First-principles data

1. SnZrS₂Se₂ (space group P3m1, No. 156): GW (G0W0@LDA) theoretical band gap Eg 0.4 eV